Calculated properties

At the r2SCAN level, a Zn atom (with a share of the trapped electrons; neighbours O at 1.87 and 2.00 Å; nearest metal Zn at 2.35 Å; 1.99 Å from the defect) at an O vacancy holding one H (charge -1; as H on metal; the missing O was bonded to 1 In and 3 Zn; nearest metals Zn at 1.9 Å, Zn at 2.0 Å, Zn at 2.1 Å, In at 2.6 Å and Zn at 3.1 Å) in amorphous indium-zinc oxide (1:5 In:Zn) (remark: such values missed their lab check; a learned potential made the glass; metals trap two of the electrons, and in HSE06 such forms are almost never as stable as charge +1) shows a ⁶⁷Zn C_Q of 41.5 MHz and an asymmetry parameter of the nuclear quadrupole interaction of 0.80.
At the HSE06 on r²SCAN geometries level, a Zn atom (bonded to 4 O; to 5 O without the defect; 3.64 Å from the defect) at interstitial H (charge +1; as a hydroxyl; nearest metals Zn at 2.2 Å, Ga at 2.5 Å, Zn at 2.5 Å, Zn at 2.9 Å and Ga at 3.0 Å) in amorphous gallium-zinc oxide (1:2 Ga:Zn) (remark: such values missed their lab check; a learned potential made the glass) shows a ⁶⁷Zn C_Q of -21.9 MHz.
According to HSE06 on r²SCAN geometries, a Zn atom (bonded to 4 O; 3.64 Å from the defect) at interstitial H (charge -1; as a hydroxyl; nearest metals Zn at 2.2 Å, Zn at 2.2 Å, Zn at 2.6 Å, In at 2.7 Å and In at 2.9 Å) in amorphous indium-zinc oxide (1:2 In:Zn) (remark: such values missed their lab check; a learned potential made the glass; it may ionize in a larger cell; metals trap two of the electrons, and in HSE06 such forms are almost never as stable as charge +1) has a ⁶⁷Zn C_Q of 16.2 MHz.
At the r2SCAN level, a Zn atom (bonded to 4 O; 3.84 Å from the defect) at an O vacancy (charge +2; the missing O was bonded to 2 Ga and 2 Zn; nearest metals Ga at 1.8 Å, Ga at 2.0 Å, Zn at 2.1 Å, Zn at 2.6 Å and Zn at 3.4 Å) in amorphous gallium-zinc oxide (1:1 Ga:Zn) (remark: such values missed their lab check; a learned potential made the glass) shows a ⁶⁷Zn C_Q of 19.2 MHz and an asymmetry parameter of the nuclear quadrupole interaction of 0.28.
At the LAK on r²SCAN geometries level, a Zn atom (bonded to 3 O; to 4 O without the defect; 2.60 Å from the defect) at an O vacancy holding one H (charge +1; as H on metal; the missing O was bonded to 2 Ga and 1 Zn; nearest metals Ga at 1.8 Å, Ga at 1.8 Å, Zn at 2.6 Å, Zn at 3.2 Å and Ga at 3.4 Å) in amorphous In-Ga-Zn-O (In:Ga:Zn = 1:3:6) (remark: such values missed their lab check; a learned potential made the glass) shows a ⁶⁷Zn C_Q of 56.5 MHz.
At the HSE06 on r²SCAN geometries level, a Zn atom (bonded to 4 O; 2.77 Å from the defect) at an O vacancy holding two H (charge +2; as one H on metal and a hydroxyl; the missing O was bonded to 2 In and 1 Zn; nearest metals In at 1.8 Å, Zn at 2.5 Å, Zn at 2.7 Å, In at 2.8 Å and Zn at 3.2 Å) in amorphous In-Ga-Zn-O (In:Ga:Zn = 2:1:2) (remark: such values missed their lab check; a learned potential made the glass; the structure isn't a minimum in HSE06; includes a lasting rearrangement of the glass) shows a ⁶⁷Zn C_Q of -23.5 MHz.
At the HSE06 on r²SCAN geometries level, a Zn atom (bonded to 4 O; 3.61 Å from the defect) at interstitial H (charge -1; as H on metal; nearest metals Zn at 1.6 Å, Zn at 1.7 Å, Zn at 2.5 Å, Zn at 3.0 Å and Ga at 3.0 Å) in amorphous gallium-zinc oxide (1:5 Ga:Zn) (remark: such values missed their lab check; a learned potential made the glass; usually not the lowest form at this charge; includes a lasting rearrangement of the glass) shows a ⁶⁷Zn C_Q of 11.9 MHz.
At the r2SCAN level, a Zn atom (bonded to 4 O; 3.39 Å from the defect) at an O vacancy (charge 0; the missing O was bonded to 4 Zn; nearest metals Zn at 1.2 Å, Zn at 1.5 Å, Zn at 2.6 Å, Zn at 3.0 Å and Zn at 3.0 Å) in amorphous indium-zinc oxide (1:3 In:Zn) (remark: such values missed their lab check; a learned potential made the glass; it may ionize in a larger cell; includes a lasting rearrangement of the glass) shows a ⁶⁷Zn C_Q of 14.6 MHz and an asymmetry parameter of the nuclear quadrupole interaction of 0.61.
At the r2SCAN level, a Zn atom (bonded to 4 O; 3.36 Å from the defect) at interstitial H (charge -1; as H on metal; nearest metals Zn at 1.6 Å, Ga at 1.9 Å, Ga at 2.9 Å, Ga at 2.9 Å and Ga at 3.0 Å) in amorphous Ga-Zn oxide (Ga:Zn = 2:1) (remark: such values missed their lab check; a learned potential made the glass; usually not the lowest form at this charge) shows a ⁶⁷Zn C_Q of 25.7 MHz and an asymmetry parameter of the nuclear quadrupole interaction of 0.77.
At the LAK on r²SCAN geometries level, a Zn atom (with a share of the trapped electrons; neighbours O at 1.92, 2.03 and 2.11 Å; nearest metal In at 2.56 Å; 1.76 Å from the defect) at an O vacancy with one H 3.7 Å away (charge -1; as H on metal; the missing O was bonded to 2 In and 2 Zn; the metals nearest to the vacant site are Zn at 1.8 Å, In at 2.0 Å, Zn at 2.3 Å, In at 2.7 Å and In at 3.4 Å) in amorphous In-Ga-Zn-O (In:Ga:Zn = 5:1:6) (remark: such values missed their lab check; a learned potential made the glass; it may ionize in a larger cell; metals trap two of the electrons, and in HSE06 such forms are almost never as stable as charge +1) shows a ⁶⁷Zn C_Q of -19.6 MHz and an asymmetry parameter of the nuclear quadrupole interaction of 0.68.
At the r2SCAN level, a Zn atom (bonded to 4 O; 2.85 Å from the defect) at an O vacancy holding two H (charge 0; as two H on metals; the missing O was bonded to 4 In; nearest metals In at 2.2 Å, In at 2.3 Å, In at 2.4 Å, In at 2.8 Å and Zn at 3.0 Å) in amorphous In-Ga-Zn-O (In:Ga:Zn = 2:1:3) (remark: such values missed their lab check; a learned potential made the glass) shows a ⁶⁷Zn C_Q of 12.8 MHz and an asymmetry parameter of the nuclear quadrupole interaction of 0.41.
According to r2SCAN, a Zn atom (bonded to 5 O; to 4 O without the defect; 2.40 Å from the defect) at interstitial H (charge -1; as a hydroxyl; nearest metals Zn at 2.4 Å, In at 2.5 Å, In at 2.5 Å, Ga at 2.7 Å and Ga at 2.7 Å) in amorphous In-Ga-Zn-O (In:Ga:Zn = 2:3:1) (remark: such values missed their lab check; a learned potential made the glass; metals trap two of the electrons, and in HSE06 such forms are almost never as stable as charge +1) has a ⁶⁷Zn C_Q of 16.2 MHz and an asymmetry parameter of the nuclear quadrupole interaction of 0.65.
At the LAK on r²SCAN geometries level, a Zn atom (bonded to 4 O; to 5 O without the defect; 2.41 Å from the defect) at an O vacancy holding one H (charge +1; as H on metal; the missing O was bonded to 1 In and 2 Zn; nearest metals Zn at 1.9 Å, In at 1.9 Å, Zn at 2.4 Å, In at 3.4 Å and In at 3.5 Å) in amorphous indium-zinc oxide (2:1 In:Zn) (remark: such values missed their lab check; a learned potential made the glass; the sign means little, as η is near 1) shows a ⁶⁷Zn C_Q of 25.4 MHz.
According to r2SCAN, a Zn atom (bonded to 4 O; 2.62 Å from the defect) at interstitial H (charge -1; as H on metal; nearest metals Zn at 1.6 Å, Zn at 1.9 Å, Ga at 2.5 Å, Zn at 2.6 Å and Ga at 3.0 Å) in amorphous In-Ga-Zn-O (In:Ga:Zn = 1:1:2) (remark: such values missed their lab check; a learned potential made the glass; usually not the lowest form at this charge) has a ⁶⁷Zn C_Q of 24.4 MHz and an asymmetry parameter of the nuclear quadrupole interaction of 0.52.